First-principles data

We ran r2SCAN+rVV10 with HSE06 band edges on a Zn_Se center in ordered Mg0.5Zn0.5Se (space group P-4m2) (at the chemical potential limit most favorable to the defect) (remark: further charges may be stable) and found that its E_form (EF at midgap) is 2.87 eV.